DFT results

According to DFT (r2SCAN), Hf4C3S (P6_3/mmc) has a states at Fermi level with spin-orbit coupling of 0.22 per eV per atom and a cohesive energy with spin-orbit coupling of 7.51 eV/atom.
At the r2SCAN+rVV10 level, Sr2InTeSe5 (Cmc2_1) shows a states at Fermi level with spin-orbit coupling of 0.06 per eV per atom.
According to DFT (r2SCAN), LaPtCuGe2 (I-4m2) has a states at Fermi level with spin-orbit coupling of 0.37 per eV per atom.
According to DFT (r2SCAN), SrPd6Sn4 (P-6m2) has a states at Fermi level with spin-orbit coupling of 0.36 per eV per atom.
At the DFT (r2SCAN) level, TiPd8Sb2 (Immm) shows a states at Fermi level with spin-orbit coupling of 0.30 per eV per atom.
According to DFT (r2SCAN), NiPt3B (C2/m) has a states at Fermi level with spin-orbit coupling of 0.70 per eV per atom and a cohesive energy with spin-orbit coupling of 5.36 eV/atom.
At the DFT (r2SCAN) level, SrPt2 (Fd-3m) shows a states at Fermi level with spin-orbit coupling of 0.69 per eV per atom.
At the DFT (r2SCAN) level, V2W3Cr4 (P-3m1) shows a states at Fermi level with spin-orbit coupling of 0.48 per eV per atom and a cohesive energy with spin-orbit coupling of 5.04 eV/atom.
At the DFT (r2SCAN) level, FeCuSb (R3m) shows a states at Fermi level with spin-orbit coupling of 0.50 per eV per atom.
At the DFT (r2SCAN) level, MgIrPd2B (P4/mmm) shows a states at Fermi level with spin-orbit coupling of 0.10 per eV per atom.
According to DFT (r2SCAN), V3Rh2Ir (Cmmm) has a states at Fermi level with spin-orbit coupling of 0.86 per eV per atom and a cohesive energy with spin-orbit coupling of 5.60 eV/atom.
According to DFT (r2SCAN), TiV2Sn (Ama2) has a states at Fermi level with spin-orbit coupling of 0.76 per eV per atom.